amorphous In-Ga-O with In:Ga = 2:1, In atom (bonded to 6 O; 3.44 Å from the defect) at an O vacancy holding one H (charge +1; as H on metal; the missing O was bonded to 4 In; nearest metals In at 2.0 Å, In at 2.2 Å, In at 2.3 Å, In at 2.6 Å and In at 3.6 Å)
functional: HSE06 on r2SCAN geometries
remark: such values missed their lab check, which had only other elements; a learned potential made the glass
QCC C_Q for In-115: -193 MHz

amorphous In-Zn-O with In:Zn = 5:1, In atom (bonded to 4 O; to 5 O without the defect; 2.47 Å from the defect) at an O vacancy (charge +2; the missing O was bonded to 4 In; nearest metals In at 2.0 Å, In at 2.5 Å, In at 2.9 Å, In at 3.0 Å and Zn at 3.2 Å)
functional: DFT-r2SCAN
remark: such values missed their lab check, which had only other elements; a learned potential made the glass; includes a lasting rearrangement of the glass
QCC C_Q for In-115: 187 MHz
quadrupolar asymmetry parameter ηQ: 0.50

amorphous In-Ga oxide (In:Ga = 1:2), In atom (bonded to 4 O and 1 H; to 5 O without the defect; 2.12 Å from the defect) at an O vacancy holding one H (charge +1; as H on metal; the missing O was bonded to 2 In and 2 Ga; nearest metals Ga at 1.9 Å, In at 2.1 Å, In at 2.3 Å, Ga at 2.5 Å and Ga at 3.7 Å)
functional: DFT-r2SCAN
remark: such values missed their lab check, which had only other elements; a learned potential made the glass; the structure isn't a minimum in HSE06
QCC C_Q for In-115: 280 MHz
quadrupolar asymmetry parameter ηQ: 0.25

amorphous In-Ga-O with In:Ga = 3:1, In atom (bonded to 6 O; 3.94 Å from the defect) at an O vacancy holding one H (charge +1; as H on metal; the missing O was bonded to 2 In and 2 Ga; nearest metals Ga at 1.9 Å, In at 2.3 Å, Ga at 2.4 Å, In at 2.5 Å and Ga at 3.4 Å)
functional: LAK on r2SCAN geometries
remark: such values missed their lab check, which had only other elements; a learned potential made the glass; the structure isn't a minimum in HSE06; includes a lasting rearrangement of the glass
QCC C_Q for In-115: -248 MHz

amorphous In-Zn-O with In:Zn = 2:1, In atom (bonded to 6 O; to 5 O without the defect; 3.71 Å from the defect) at an O vacancy holding one H (charge -1; as H on metal; the missing O was bonded to 3 In; nearest metals In at 1.7 Å, In at 1.9 Å, In at 2.2 Å, In at 3.3 Å and In at 3.7 Å)
functional: HSE06 on r2SCAN geometries
remark: such values missed their lab check, which had only other elements; a learned potential made the glass; it may ionize in a larger cell; metals trap two of the electrons, and in HSE06 such forms are almost never as stable as charge +1
QCC C_Q for In-115: -285 MHz

amorphous In-Zn-O with In:Zn = 1:2, In atom (bonded to 5 O; 3.26 Å from the defect) at an O vacancy (charge +2; the missing O was bonded to 1 In and 3 Zn; nearest metals Zn at 1.6 Å, Zn at 2.2 Å, Zn at 2.2 Å, In at 3.2 Å and In at 3.3 Å)
functional: LAK on r2SCAN geometries
remark: such values missed their lab check, which had only other elements; a learned potential made the glass; includes a lasting rearrangement of the glass
QCC C_Q for In-115: 303 MHz

amorphous form of In2O3, In atom (with a share of the trapped electrons; neighbours O at 2.08, 2.22 and 2.26 Å; nearest metal In at 2.93 Å; 3.18 Å from the defect) at interstitial H (charge -1; as a hydroxyl; nearest metals In at 2.4 Å, In at 2.6 Å, In at 2.6 Å, In at 2.9 Å and In at 2.9 Å)
functional: LAK on r2SCAN geometries
remark: such values missed their lab check, which had only other elements; a learned potential made the glass; it may ionize in a larger cell; metals trap two of the electrons, and in HSE06 such forms are almost never as stable as charge +1; includes a lasting rearrangement of the glass
QCC C_Q for In-115: -447 MHz
quadrupolar asymmetry parameter ηQ: 0.72

a-In–Ga–Zn–O with cation ratio In:Ga:Zn = 3:2:1, In atom (with a share of the trapped electrons; neighbours O at 2.16, 2.21 and 2.48 Å; nearest metal In at 2.97 Å; 3.63 Å from the defect) at an O vacancy holding one H (charge -1; as H on metal; the missing O was bonded to 1 In, 2 Ga and 1 Zn; nearest metals Ga at 1.8 Å, Ga at 2.2 Å, In at 2.5 Å, Ga at 3.0 Å and Zn at 3.2 Å)
functional: DFT-r2SCAN
remark: such values missed their lab check, which had only other elements; a learned potential made the glass; it may ionize in a larger cell; metals trap two of the electrons, and in HSE06 such forms are almost never as stable as charge +1; includes a lasting rearrangement of the glass
QCC C_Q for In-115: 331 MHz
quadrupolar asymmetry parameter ηQ: 0.60

a-In–Ga–Zn–O with cation ratio In:Ga:Zn = 2:1:3, In atom (with a share of the trapped electrons; neighbours O at 2.25, 2.27, 2.31, 2.36 and 2.41 Å; nearest metal Zn at 3.03 Å; 1.91 Å from the defect) at an O vacancy (charge 0; the missing O was bonded to 3 In; nearest metals In at 1.9 Å, In at 2.0 Å, In at 2.6 Å, Ga at 2.7 Å and Ga at 3.2 Å)
functional: HSE06 on r2SCAN geometries
remark: such values missed their lab check, which had only other elements; a learned potential made the glass
QCC C_Q for In-115: 160 MHz
quadrupolar asymmetry parameter ηQ: 0.54

a-In–Ga–Zn–O with cation ratio In:Ga:Zn = 4:1:1, In atom (bonded to 6 O; 2.98 Å from the defect) at interstitial H (charge +1; as a hydroxyl; nearest metals In at 2.5 Å, In at 2.5 Å, In at 2.8 Å, In at 3.0 Å and In at 3.3 Å)
functional: HSE06 on r2SCAN geometries
remark: such values missed their lab check, which had only other elements; a learned potential made the glass
QCC C_Q for In-115: 133 MHz

amorphous In-Zn oxide (In:Zn = 1:1), In atom (bonded to 6 O at 2.12 to 2.55 Å), defect-free, quenched sample 5
functional: HSE06 on r2SCAN geometries
remark: such values missed their lab check, which had only other elements; a learned potential made the glass
QCC C_Q for In-115: 103 MHz

a-In–Ga–Zn–O with cation ratio In:Ga:Zn = 10:1:1, In atom (bonded to 6 O; 3.68 Å from the defect) at an O vacancy holding one H (charge +1; as H on metal; the missing O was bonded to 1 In, 1 Ga and 1 Zn; nearest metals Ga at 1.8 Å, Zn at 2.0 Å, In at 2.2 Å, In at 3.3 Å and In at 3.7 Å)
functional: HSE06 on r2SCAN geometries
remark: such values missed their lab check, which had only other elements; a learned potential made the glass; the structure isn't a minimum in HSE06
QCC C_Q for In-115: 285 MHz